Simulation summary

| crystal | case | theory | remark | electric quadrupole coupling constant C_Q of the O-17 nucleus [MHz] |
|---|---|---|---|---|
| amorphous InGaZnO4 with a low mass density of 4.75 g cm⁻³ | O atom (bonded to 2 In and 2 Zn; 2.73 Å from the defect) at an O vacancy (charge +2; the missing O was bonded to 1 In, 1 Ga and 1 Zn; nearest metals Zn at 1.7 Å, In at 2.3 Å, Ga at 2.3 Å, Ga at 3.3 Å and Zn at 3.5 Å) | HSE06 on r2SCAN geometries | such values missed their lab check; a learned potential made the glass | 2.94 |